r2SCAN+rVV10 run on Pd(111) on HfO2(210) (polar orthorhombic hafnia structure) finished: interface spacing = 1.91 Å
r2SCAN+rVV10 run on Sb (0001) on top of IrO2 (100) (rutile structure) finished: interface spacing = 1.08 Å
r2SCAN+rVV10 run on Pb (001) on top of Ti-terminated PbTiO3 (100) (tetragonal perovskite structure) finished: interface spacing = 2.74 Å
r2SCAN+rVV10 run on Rh(001) on Al2O3(0001) (corundum structure) finished: interface spacing = 2.08 Å
r2SCAN+rVV10 run on TiAl (101) on top of LaAlO3 (11−20) (rhombohedral perovskite structure) finished: interface spacing = 1.40 Å
r2SCAN+rVV10 run on V(110) on BaO(110) (rock salt structure) finished: interface spacing = 1.35 Å
r2SCAN+rVV10 run on Re (0001) on top of Ti-terminated PbTiO3 (100) (tetragonal perovskite structure) finished: interface spacing = 2.14 Å
r2SCAN+rVV10 run on Co (0001) on top of AlF3 (10−10) (rhombohedral trifluoride structure) finished: interface spacing = 2.40 Å